Simulation summary

OH-terminated α-quartz SiO2(0001) (9.7 geminal silanols/nm²), etch step (*O)2Si(OH)2 + HF(g) + NH3(g) → (*O)SiF(OH)2 + *OH + NH3(g) (HF breaking the Si-O back bond, with NH3 as the proton's relay), cell area 1.44 nm²
functional: transition-state theory on RPBE//r2SCAN+rVV10
remark: r2SCAN+rVV10 missed its lab check on barriers; a lower path may exist
log10 of the rate coefficient in s⁻¹ for crossing the activation barrier from the adsorbed state, 25 °C: -21.9
log10 of the rate coefficient in s⁻¹ for crossing the activation barrier from the adsorbed state, 250 °C: -7.0
log10 of the rate coefficient in s⁻¹ for crossing the activation barrier from the adsorbed state, 600 °C: 0.8